LDA on r2SCAN+rVV10 geometries gives an unsupported 6-cation-layer (010) slab cleaved from ferroelectric o-Hf0.5Zr0.5O2 (Pca21) (polar axis c, Hf and Zr in alternate planes, 2×1 cell, bare, doped with 1 Ge for Hf per 53 Å² cell, dopants in the outermost cation layer) (remark: the same calculation in r2SCAN+rVV10 missed its lab check) an E(Ge at site) − E(Ge at mid-film), negative if favorable of -0.681 eV per Ge.